Simulation summary

At the r²SCAN level, monoclinic Ni6Ir15Pt4Ga2 [C2/m, No. 12] shows a density ρ of 18.67 g/cc, a formation energy ΔEcp relative to the most competing phases of 73 meV/atom, a crystal binding energy relative to isolated atoms of 6.12 eV atom⁻¹ and a density of states at the Fermi level of 0.91 per eV per atom.

At the r²SCAN level, orthorhombic Cr2Ti6N8Te [Cmmm, No. 65] shows a density ρ of 5.09 g/cc, a formation energy ΔEcp relative to the most competing phases of 160 meV/atom, a crystal binding energy relative to isolated atoms of 5.87 eV atom⁻¹ and a density of states at the Fermi level of 0.40 per eV per atom.